Calculated properties

Compound & Space group & Theory & Result & observed \\
\hline
Mg₆PdAu₂ & P3̄m1 & r²SCAN & Drude plasma frequency 6.79 eV; root-mean-square Fermi velocity 10.3 ×10⁵ m/s; electrical resistivity times electron MFP 11.5 ×10⁻¹⁶ Ω m²; smallest intraband plasma frequency 6.28 eV; largest intraband plasma frequency 7.03 eV; product of bulk resistivity and mean free path (ρ0λ) along the optimal axis 11.0 ×10⁻¹⁶ Ω m² & - \\
TiVMoAl & F-43m & r²SCAN & Al 3p electron count per atom (filled states) 2.5; Al 3p-band center vs. EF (occupied states) -2.85 eV & - \\
B2 CsI & - & r2SCAN+rVV10 & calculated Eg 4.5 eV & band gap 6.0 eV \\
CrTiBr₆ & C2/c & HSE06 & calculated Eg 2.1 eV & - \\
Ti₅Si₂Te₂ & Cmce & r²SCAN & closest Si–Si contact distance 2.42 Å; closest Ti–Si contact distance 2.56 Å; closest Ti–Te contact distance 2.78 Å & - \\
SrCa₂Zn₂ & P4/mbm & r²SCAN & closest Zn–Zn contact distance 2.57 Å; closest Ca–Zn contact distance 3.26 Å; closest Sr–Zn contact distance 3.28 Å & - \\
La₃CoBi & Pm3̄m & r2SCAN+rVV10 & lightness (L*) 72; color coordinate a* -1; b* (CIELAB color) -2; CIELAB chroma 2 & - \\
MoCl₃ & P3̄1c & r2SCAN+U+rVV10 & ab-plane hole mass 5.9 m₀; hole effective mass along [001] 5.3 m₀ & - \\
CaRuIrSi₂ & I4̄m2 & r²SCAN & density of electronic states at εF 0.49 per eV per atom & - \\
PtAl & C2/m & r²SCAN & Pt 5d partial density of states at the Fermi level per eV per Pt atom 0.11; Al 3p partial density of states at the Fermi level per eV per Al atom 0.15 & - \\
ThAg₂P₂ & P3̄m1 & r²SCAN & average Bader volume of Th 21.4 Å3; average Bader volume of Ag 19.6 Å3; average Bader volume of P 22.4 Å3 & - \\
Y3IrGa5 & P-62m & r²SCAN & mean imaginary dielectric constant ε₂ due to interband transitions at wavelengths of 800 to 2500 nm 25 & - \\